First-principles data

formula  space group  system  theory  remark  result
tetragonal PtIr₆Fe  P4/mmm  Co_Ir (next to 2 Fe, 8 Ir and 2 Pt), substitution level 1/24  PBEsol  doubtful  density of states within about 0.4 eV of the Fermi level 1.118 states/eV per atom; spin polarisation near the Fermi level -2.88 %; net spin moment of the cell 1.508 μB; largest spin moment on one atom 2.112 μB
GeBi4Se7  P-3m1  Zn substituting for Bi (site 2 of 2), 1 in 12  HSE06  -  theoretical widest gap near the Fermi level 0.711 eV; theoretical gap between filled and empty levels 0.000 eV
Ba2N2F  C2/c  -  PET-MAD-S 1.6 (machine-learned potential)  -  volume 21.4 Å³ per atom
tetragonal Al₄FeMn  P4/mmm  -  r²SCAN  doubtful: it includes the strain energy of another functional's geometry  formation energy -0.22 eV per atom
tetragonal InAu₃Sb₂ (100)  I4/mmm  7.9 Å thick film  PBEsol  -  surface energy 0.76 J/m²
orthorhombic distrontium stannate  Pbam  V_Sr×, 28-atom supercell  r²SCAN  -  net spin moment of the cell 2 μB; largest spin moment on one atom 0.536 μB
tetragonal GaBN₂  P4̄m2  -  rSCAN  doubtful: it includes the strain energy of another functional's geometry  energy of mixing from GaN and BN in the F-43m structure 383.3 meV/atom
CdSnHg2Se4  Pmn21  (010) surface, 15.0 Å film  MACE-MPA-0 (machine-learned potential)  -  surface energy 0.11 J/m²